Calculated properties

With GGA-PBEsol, we obtain for ordered W0.5Mo0.5Ge0.5Si0.5 (P3m1) a product of resistivity and electron mean free path, averaged over directions of 18.14 10⁻¹⁶ Ω m², a ρ0λ within the basal plane of 21.71 10⁻¹⁶ Ω m², a ρλ along the c-axis of 13.66 10⁻¹⁶ Ω m², a Poisson's ratio (Voigt–Reuss–Hill average) of 0.280, a polycrystalline P-wave velocity of 5.879 km s⁻¹ and a transverse elastic wave velocity in the polycrystal of 3.252 km s⁻¹.
Calculations on the Ag-Cu-Sn compound AgCuSn2 (P-3m1) with r²SCAN yield a product of resistivity and electron mean free path, averaged over directions of 10.04 10⁻¹⁶ Ω m², a ρ0λ within the basal plane of 8.846 10⁻¹⁶ Ω m², a ρλ along the c-axis of 13.74 10⁻¹⁶ Ω m², a Poisson's ratio (Voigt–Reuss–Hill average) of 0.325, a polycrystalline P-wave velocity of 3.740 km s⁻¹ and a transverse elastic wave velocity in the polycrystal of 1.905 km s⁻¹.
Calculations on the Ti-Cu-Co-Al compound TiCuCoAl (P4mm) with GGA-PBEsol yield a product of resistivity and electron mean free path, averaged over directions of 11.07 10⁻¹⁶ Ω m², a ρ0λ within the basal plane of 9.643 10⁻¹⁶ Ω m², a ρλ along the c-axis of 15.70 10⁻¹⁶ Ω m², a Poisson's ratio (Voigt–Reuss–Hill average) of 0.307, a polycrystalline P-wave velocity of 6.289 km s⁻¹ and a transverse elastic wave velocity in the polycrystal of 3.320 km s⁻¹.
With r²SCAN, we obtain for the Cu-Al compound CuAl (P6_3/mmc) a product of resistivity and electron mean free path, averaged over directions of 10.27 10⁻¹⁶ Ω m², a ρ0λ within the basal plane of 10.05 10⁻¹⁶ Ω m², a ρλ along the c-axis of 10.74 10⁻¹⁶ Ω m², a Poisson's ratio (Voigt–Reuss–Hill average) of 0.317, a polycrystalline P-wave velocity of 5.827 km s⁻¹ and a transverse elastic wave velocity in the polycrystal of 3.015 km s⁻¹.
Calculations on TaPt2Al (P4/mmm) with GGA-PBEsol yield a product of resistivity and electron mean free path, averaged over directions of 8.898 10⁻¹⁶ Ω m², a ρ0λ within the basal plane of 8.224 10⁻¹⁶ Ω m², a ρλ along the c-axis of 10.64 10⁻¹⁶ Ω m², a Poisson's ratio (Voigt–Reuss–Hill average) of 0.368, a polycrystalline P-wave velocity of 4.429 km s⁻¹ and a transverse elastic wave velocity in the polycrystal of 2.026 km s⁻¹.
Calculations on AlB2-type NbB2 (P6/mmm) with GGA-PBEsol yield a product of resistivity and electron mean free path, averaged over directions of 6.045 10⁻¹⁶ Ω m², a ρ0λ within the basal plane of 6.160 10⁻¹⁶ Ω m², a ρλ along the c-axis of 5.827 10⁻¹⁶ Ω m², a Poisson's ratio (Voigt–Reuss–Hill average) of 0.208, a polycrystalline P-wave velocity of 9.236 km s⁻¹ and a transverse elastic wave velocity in the polycrystal of 5.607 km s⁻¹.
With r²SCAN, we obtain for the palladium telluride PdTe2 (P-3m1) (-4.5% uniaxial strain along [11-20], other dimensions held) (remark: doubtful) a product of resistivity and electron mean free path, averaged over directions of 12.87 10⁻¹⁶ Ω m².
Calculations on HfZrCN (P4/mmm) with r²SCAN yield a product of resistivity and electron mean free path, averaged over directions of 11.49 10⁻¹⁶ Ω m², a ρ0λ within the basal plane of 11.92 10⁻¹⁶ Ω m², a ρλ along the c-axis of 10.70 10⁻¹⁶ Ω m², a Poisson's ratio (Voigt–Reuss–Hill average) of 0.196, a polycrystalline P-wave velocity of 7.205 km s⁻¹ and a transverse elastic wave velocity in the polycrystal of 4.429 km s⁻¹.